DFT results

BaO2PdSeSr (I4/mmm) by r2SCAN -> formation energy -1.9 eV per atom
Ga2GeSe (I-42d) by PBEsol+D3(BJ) -> formation energy -0.2 eV per atom
Li2Zn2PSb (R3m) by PBEsol -> formation energy -0.4 eV per atom
BiCuSe2 (R3m) by PBEsol -> formation energy -0.2 eV per atom; vs lab value: BiCuSe2 (phase not stated): formation enthalpy = -105.9 kJ/mol (298 K, EMF)